HSE06 gives InCoPd2 (P4/mmm, No. 123) a computed VBM–CBM gap of 0.00 eV.